{"formula": "GaAlNP", "sg": "P3m1", "case": "at 1.5 GPa", "xc": "PET-OMat-S (machine-learned potential)", "lowest Γ-point phonon frequency excluding acoustic modes (imaginary reported as negative) [cm-1]": 72.01}
{"formula": "In6SbBi", "sg": "P-6m2, hexagonal", "xc": "PET-MAD-S 1.6 (machine-learned potential)", "lowest Γ-point phonon frequency excluding acoustic modes (imaginary reported as negative) [cm-1]": -56.15}
{"formula": "Mg2HgSeTe2", "sg": "I-4m2, tetragonal", "xc": "PBEsol+D3", "lowest Γ-point phonon frequency excluding acoustic modes (imaginary reported as negative) [cm-1]": 18.27}
{"formula": "CdBr2 (cadmium bromide)", "sg": "R-3m, rhombohedral", "case": "on the lattice of CdCl2", "xc": "PBE+D3(BJ)", "lowest Γ-point phonon frequency excluding acoustic modes (imaginary reported as negative) [cm-1]": 95.73, "mean clamped-ion dielectric constant": 4.726, "directionally averaged long-wavelength refractive index": 2.174, "experiment": "unstrained CdBr2 (R-3m): refractive index 2.027 (at 589 nm, middle principal value)"}
{"formula": "La2GeSiO7", "sg": "Cm, monoclinic", "xc": "PBEsol", "lowest Γ-point phonon frequency excluding acoustic modes (imaginary reported as negative) [cm-1]": 58.09, "mean clamped-ion dielectric constant": 3.446, "directionally averaged long-wavelength refractive index": 1.856}
{"formula": "rutile TiO2", "sg": "P42/mnm", "xc": "PET-OMat-S (machine-learned potential)", "lowest Γ-point phonon frequency excluding acoustic modes (imaginary reported as negative) [cm-1]": -117.7}
{"formula": "zinc mercury sulfide Zn4HgS5", "sg": "I-4m2, tetragonal", "xc": "Stillinger-Weber (force field)", "lowest Γ-point phonon frequency excluding acoustic modes (imaginary reported as negative) [cm-1]": 45.41}
{"formula": "SbAs (antimony arsenide)", "sg": "R3m, rhombohedral", "case": "+3% shear strain between [11-20] and [0001]", "xc": "SevenNet-l3i5 (machine-learned potential)", "lowest Γ-point phonon frequency excluding acoustic modes (imaginary reported as negative) [cm-1]": 125.8}